Calculated properties

When triclinic C14H13NO5 [P-1, No. 2] is calculated with r2SCAN+rVV10, the average C Bader charge is 0.15 e, the average H Bader charge is 0.16 e, the average O Bader charge is -0.91 e and the average N Bader charge is 0.35 e.
We ran r2SCAN on orthorhombic Al2TiO5 [Cmc2_1, No. 36] and found that its bulk modulus B0 is 211 GPa.
When TlGeVBr6 [P312] is calculated with r2SCAN+U+rVV10, the distance to the convex hull is 74 meV/atom, the calculated density is 4.63 g/cc and the E_form (SOC) is -0.810 eV atom⁻¹.
When triclinic BiSe2 [P1, No. 1] is calculated with r2SCAN+rVV10, the mean atoms-in-molecules (AIM) basin volume for Bi is 25.4 Å³ and the mean atoms-in-molecules (AIM) basin volume for Se is 32.9 Å³.